TiFe₆Sn₆ (P6/mmm), V_{Fe}⁰ center, relative to the pure elements, supercell of 39 atoms
functional: r2SCAN
remark: not the ground state
defect formation enthalpy ΔHf: 0.57 eV

MgScPdNi (F4̄3m), Pd_{Sc}⁰ center, relative to the pure elements, supercell of 32 atoms
functional: MACE-MPA-0 (machine-learned potential)
defect formation enthalpy ΔHf: 0.82 eV